DFT results

At the transition-state theory on RPBE//r2SCAN+rVV10 level, the reaction SiH3Cl(g) → SiH2Cl* + H* (dissociative adsorption) at two neighbouring top atoms (bare Si and bare Si) on otherwise hydrogen-terminated Si(111) surface (in-plane supercell area 1.15 nm²) (remark: r2SCAN+rVV10 missed its lab check on barriers) shows a log10 of the rate in s⁻¹ per unoccupied site for gas-phase reactant at 1 Torr crossing the barrier at 400 °C of 1.0, a log10 of the rate in s⁻¹ per unoccupied site for gas-phase reactant at 1 Torr crossing the barrier at 600 °C of 1.4, a log10 of the rate in s⁻¹ per unoccupied site for gas-phase reactant at 1 Torr crossing the barrier at 800 °C of 1.7 and a log10 of the rate in s⁻¹ per unoccupied site for gas-phase reactant at 1 Torr crossing the barrier at 1000 °C of 2.0.
At the transition-state theory on r2SCAN+rVV10 level, the reaction O-H* + InMe3 → O-InMe2* + CH4 (first ligand exchange) on low-cristobalite SiO2(101) with 4.9 single silanol groups per square nanometre (in-plane supercell area 1.63 nm²) (remark: this method missed its lab check on barriers) shows a log10 of the rate in s⁻¹ per unoccupied site for gas-phase reactant at 1 Torr crossing the barrier at 100 °C of 4.4, a log10 of the rate in s⁻¹ per unoccupied site for gas-phase reactant at 1 Torr crossing the barrier at 200 °C of 3.4, a log10 of the rate in s⁻¹ per unoccupied site for gas-phase reactant at 1 Torr crossing the barrier at 300 °C of 2.8, a log10 of the rate in s⁻¹ per unoccupied site for gas-phase reactant at 1 Torr crossing the barrier at 400 °C of 2.4, a base-10 logarithm of the rate constant (s⁻¹) at 100 °C, with the adsorbed state as the initial state of 5.9 and a base-10 logarithm of the rate constant (s⁻¹) at 200 °C, with the adsorbed state as the initial state of 7.2.